First-principles data

AgIn2Sn2 (I4mm, #107), -2.25% biaxial strain in the (001) plane
functional: DFT-r2SCAN
remark: doubtful: this method may have relaxed the cell to another structure than the given one
density of states N(E) averaged over approximately E_F ± 0.2 eV: 0.403 states/eV per atom
strain energy: 0.355 meV atom⁻¹
average in-plane normal stress (+ tensile, − compressive): -0.779 GPa

Mg4AlSb (R-3m, #166)
functional: DFT-PBEsol
remark: doubtful
density of states N(E) averaged over approximately E_F ± 0.2 eV: 0.239 states/eV per atom

Ta2NbVGe2 (P3m1, #156)
functional: DFT-PBE
density of states N(E) averaged over approximately E_F ± 0.4 eV: 0.638 states/eV per atom

InP, +1.5% biaxial strain in the (001) plane
functional: PBEsol0
calculated bandgap energy: 1.75 eV
experimental value: unstrained InP (F-43m): band gap = 1.35 eV (300 K)

hexagonal close-packed Nb
functional: DFT (LDA)
density of states N(E) averaged over approximately E_F ± 0.2 eV: 1.415 states/eV per atom
mean carrier speed at the Fermi energy: 4.719 10⁵ m/s

Cu3Au-type Ni3Mn
functional: DFT-r2SCAN
elastic stiffness c44: 143.1 GPa
largest on-site spin moment: 3.617 μB
polycrystalline Poisson's ratio ν (Hill average): 0.280
longitudinal wave speed c_L in a polycrystal: 6.095 km s⁻¹
transverse sound velocity v_t of the polycrystalline aggregate: 3.368 km s⁻¹
elastic Debye temperature θ_D: 499.7 K
experimental value: ordered moment = 3.18 μB (for Mn, ordered alloy, average Mn moment)

GeSnO3 (Pm-3m)
functional: GLLB-SC
calculated E_g (direct): 4.390 eV

chalcopyrite CdSiAs2
functional: SevenNet-l3i5+D3(BJ) (machine-learned potential)
formation energy from the elements: -0.09 eV per atom
experimental value: formation enthalpy = -74.5 kJ/mol

Li3NbS4 (P-43m, #215), +2.25% biaxial strain in the (001) plane
functional: DFT-PBE
minimum optical phonon frequency ω_min at the Γ point (imaginary modes negative): 92.49 cm-1

Na2TaNbO6 (R3, #146)
functional: MACE-MPA-0 (machine-learned potential)
elastic stiffness c44: 47.30 GPa
polycrystalline Poisson's ratio ν (Hill average): 0.278
longitudinal wave speed c_L in a polycrystal: 5.802 km s⁻¹
transverse sound velocity v_t of the polycrystalline aggregate: 3.216 km s⁻¹
elastic Debye temperature θ_D: 460.8 K

MoAg (P4/nmm)
functional: DFT-PBEsol
formation energy from the elements: 0.42 eV per atom

PbSi6C7 (R3m, #160), -1.5% biaxial strain in the (0001) plane
functional: RPBE
calculated bandgap energy: 0.00 eV

tausonite (SrTiO3), -0.5% biaxial strain in the (001) plane
functional: GW (G₀W₀@PBE)
calculated E_g (direct): 3.588 eV
experimental value: unstrained SrTiO3 (cubic perovskite, Pm-3m): smallest direct gap = 3.75 eV

CrFeBr6, sheet, +0.8% biaxial strain in its plane
functional: DFT-PBEsol
remark: not the ground state
ionization energy: 6.34 eV

Si2GeN4 (P2_1/m, #11)
functional: GFN1-xTB (tight binding)
orientationally averaged effective hole mass (harmonic average): 2.068 m₀

MgZnSSe (P3m1, #156), +1.5% biaxial strain in the (0001) plane
functional: DFT-PBE
minimum optical phonon frequency ω_min at the Γ point (imaginary modes negative): 58.56 cm-1

Al2PAs (Cm, #8)
functional: DFT-PBEsol
minimum optical phonon frequency ω_min at the Γ point (imaginary modes negative): 74.92 cm-1
average high-frequency dielectric constant: 8.943
directionally averaged long-wavelength refractive index: 2.990

Na11Ag3Mn2O9 (P3)
functional: PBE+U
total magnetic moment per atom: 0.40 μ_B/atom

TaVS5 (I4mm, #107)
functional: DFT-PBEsol
volume per atom: 31.0 Å3/atom

InCl3, 2D sheet
functional: DFT-PBEsol
E_vac − E_CBM: 4.17 eV

VO2 (I4/mmm), no spin
functional: DFT-PBE
density of states N(E) averaged over approximately E_F ± 0.4 eV: 0.685 states/eV per atom

ZrTaNb2N4 (R-3m, #166), at 4 GPa
functional: PET-OMat-S (machine-learned potential)
volume per atom: 11.1 Å3/atom

ZrTiN2O (Cm, #8)
functional: MACE-MPA-0 (machine-learned potential)
remark: without LO-TO splitting
ω_max(Γ): 702 cm-1

Ti2CuAl (Cmmm), +3.6% uniaxial strain along [100]
functional: rev-vdW-DF2
density of states N(E) averaged over approximately E_F ± 0.2 eV: 1.132 states/eV per atom
mean carrier speed at the Fermi energy: 2.734 10⁵ m/s